| Compound | Symmetry | Functional | V/N [Å³ per atom] |
|---|---|---|---|
| Hf5Zn2Al | Fmmm | r2SCAN+rVV10 | 18.8 |
| BaCa6 | R-3 | AM05 | 41.9 |
| ordered Si0.5Sn0.5 | #199 | DFT-LDA | 22.9 |
| hafnium zirconium nitride (Hf2ZrN2) | #160 | r2SCAN meta-GGA | 14.2 |
| Sc2SiGeO7 | P21 | DFT (PBEsol) | 11.8 |
| potassium lithium rhodium fluoride (KLiRhF6) | #149 | r2SCAN meta-GGA | 15.1 |
| Bi2SbAs5Te6 | #6 | r2SCAN meta-GGA | 30.2 |
| Cs4BiSbO5 | #8 | LAK | 28.1 |
| Mg3Sc2SiO8 | #8 | r2SCAN meta-GGA | 10.9 |
| ordered CsZn3.5Cd0.5PAs2 | #42 | DFT (PBEsol) | 22.4 |
| CaLaNi4Ge2 | P-6m2 | r2SCAN meta-GGA | 17.7 |
| AlB2As3 | #119 | DFT (PBEsol) | 16.4 |
| Pd-Au-Sn compound Pd2Au3Sn2 | #12 | DFT (PBEsol) | 17.8 |
| Tb3Y2Ru2O12 | C2/m | SevenNet-l3i5 (machine-learned potential) | 13.4 |
| MgHg2SSe2 | #1 | r2SCAN meta-GGA | 27.2 |
| Au-Ag-Li-Cd compound Au4Ag2Li2Cd | #12 | r2SCAN meta-GGA | 17.0 |